Calculated properties

Formula; Symmetry; System; Theory; Remark; Result
rock-salt CaO; -; cobalt dopant on a calcium site; r2SCAN with HSE06 band edges; -; "zero-phonon line for electron capture in charge state +1 3.56 eV; reorganization energy for electron capture by the q = +1 defect 1.27 eV; mean phonon energy Eph for capture of an electron by the +1 charge state 56 meV; Huang–Rhys factor (lower bound) for electron capture in the +1 charge state 22.5; classical ΔEb for nonradiative electron capture at charge +1 1.04 eV; peak photon energy emitted if electron capture by the +1 charge state is radiative 2.29 eV"
LiLaGe2; #62; electrons as charge carriers; HSE06 with spin–orbit coupling; -; "Seebeck coefficient at 300 K and a carrier concentration of 1e+18 cm⁻³ 4 μV/K; Seebeck coefficient at 300 K and a carrier concentration of 1e+19 cm⁻³ 4 μV/K; Seebeck coefficient at 300 K and a carrier concentration of 1e+20 cm⁻³ 4 μV/K"
Rb4ScNp3S8; R-3m; -; r2SCAN+rVV10; -; calculated fundamental gap including spin–orbit effects 0.15 eV
Sc2AgAu; #123; 197Au Mössbauer parameters; r2SCAN; -; "QS(Au) 0.70 mm/s; main component Vzz of the EFG tensor at Au 6.56 ×10²¹ V/m²; Au-site field-gradient asymmetry parameter 0.00"
Ba3In2O5Te; #123; -; r2SCAN with spin–orbit coupling; The undoped crystal's own electrons and holes change the coefficient by 10 μV/K or more up to 10¹⁹ per cm³ at 300 K, up to 10²⁰ at 600 K and up to 10²⁰ at 900 K, and the second set's often at heavier doping and lower temperature too. Those values, of which some even have their sign reversed, hang on the gap, and on giving electrons and holes the same relaxation time. r2SCAN usually makes a gap too narrow. HSE06 gives these bands a gap of 0.42 eV; undoped a-axis Seebeck coefficient at 300 K -9 μV/K
Pd2Pt2Cu; #71; -; r2SCAN; -; "main component Vzz of the EFG tensor at Pt -2.90 ×10²¹ V/m²; Pt-site field-gradient asymmetry parameter 0.04"
C14H10N2NiO4S4; #2; -; r2SCAN+rVV10 shifted to the HSE06 gap; -; "lowest photon energy with direct absorption coefficient α_dir ≥ 10 μm⁻¹ 2.83 eV; absorption coefficient at 589 nm from direct transitions 8.6 per μm"
HfIr4Zn2Ga; #123; -; r2SCAN; -; "main component Vzz of the EFG tensor at Hf -1.38 ×10²¹ V/m²; abs(CQ) for Hf 113 MHz; Hf NQR frequency ν_NQR (highest line) 24.1 MHz; main component Vzz of the EFG tensor at Ir 3.25 ×10²¹ V/m²; Ir-site field-gradient asymmetry parameter 0.29"
MgTi2O2(PO4)2; #14; vanadium dopant on a magnesium site, in the growth regime where the defect forms most readily; r2SCAN with HSE06 band edges; further charges may be stable; "E_f(q = +3, EF = E_VBM) -7.07 eV; E_f(q = +2, EF = E_VBM) -5.94 eV; E_f(q = +1, EF = E_VBM) -3.58 eV; E_f(q = 0, EF = E_VBM) 0.02 eV"
Hg2W2O7; #13; -; r2SCAN; -; "main component Vzz of the EFG tensor at Hg -57.0 ×10²¹ V/m²; Hg-site field-gradient asymmetry parameter 0.15; abs(CQ) for Hg 534 MHz; Hg NQR frequency ν_NQR (highest line) 268 MHz; W-site field-gradient asymmetry parameter 0.43"
Bi2Te3; #12; electrons as charge carriers; HSE06 with spin–orbit coupling; -; Seebeck coefficient at 900 K and a carrier concentration of 1e+21 cm⁻³ -50 μV/K
LuZr/SiO2; -; -; r2SCAN; "a learned potential made the glass; the effective work function missed its lab check"; unrelaxed work of separation 3.018 J/m2
Na3SbO3; #217; cerium dopant on a sodium site; r2SCAN with HSE06 band edges; -; (+3/+2) thermodynamic transition level above the valence band edge 0.21 eV
CaYAuSe3; #62; 197Au Mössbauer parameters; r2SCAN; -; "QS(Au) 2.03 mm/s; main component Vzz of the EFG tensor at Au 19.1 ×10²¹ V/m²; Au-site field-gradient asymmetry parameter 0.10"
cubic double perovskite Ba2MgWO6; -; oxygen monovacancy; HSE06; further charges may be stable; (+1/0) thermodynamic transition level below the conduction band edge 0.60 eV
coesite (SiO2); -; iron dopant on a silicon site, Wyckoff site 8f, x = 0.22, y = 0.41, z = 0.46, optimal growth conditions for forming this defect; r2SCAN with HSE06 band edges; -; formation energy with the Fermi level at midgap 1.12 eV
FePd4Zn3; #123; -; r2SCAN with spin–orbit coupling; -; "MAE density -0.41 MJ/m³; magnetocrystalline anisotropy (MCA) -0.29 meV per magnetic atom"
YAgCr2O8; #119; -; r2SCAN; -; "rms vibrational amplitude of silver along a single axis at T = 298 K 0.108 angstrom; rms vibrational amplitude of yttrium along a single axis at T = 298 K 0.081 angstrom; rms vibrational amplitude of chromium along a single axis at T = 298 K 0.085 angstrom; rms vibrational amplitude of oxygen along a single axis at T = 298 K 0.122 angstrom"
CaMnRuO6; #149; -; r2SCAN+U; -; "rms vibrational amplitude of calcium along a single axis at T = 0 K 0.051 angstrom; rms vibrational amplitude of manganese along a single axis at T = 0 K 0.040 angstrom; rms vibrational amplitude of ruthenium along a single axis at T = 0 K 0.034 angstrom; rms vibrational amplitude of oxygen along a single axis at T = 0 K 0.057 angstrom"
NiRhPd4; #12; -; r2SCAN with spin–orbit coupling; -; "m_orb(Ni) for M ∥ [0.44 0 1] 0.074 μ_B; m_orb(Rh) for M ∥ [0.44 0 1] 0.094 μ_B; m_orb(Rh) for M ∥ [−0.18 0 1] 0.082 μ_B"
La3AuSiS7; #173; 197Au Mössbauer parameters; r2SCAN; -; "QS(Au) 3.79 mm/s; main component Vzz of the EFG tensor at Au 35.7 ×10²¹ V/m²; Au-site field-gradient asymmetry parameter 0.00"
CdI2-type VCl2; -; -; r2SCAN with spin–orbit coupling; -; magnetocrystalline anisotropy (MCA) 0.012 meV per magnetic atom
CePd2Ge2; #139; -; r2SCAN; -; "rms vibrational amplitude of cerium along a single axis at T = 298 K 0.084 angstrom; rms vibrational amplitude of palladium along a single axis at T = 298 K 0.109 angstrom; rms vibrational amplitude of germanium along a single axis at T = 298 K 0.096 angstrom"
Gd2MgO2Se2; #137; -; r2SCAN with spin–orbit coupling; -; "MAE density -0.29 MJ/m³; magnetocrystalline anisotropy (MCA) -0.13 meV per magnetic atom"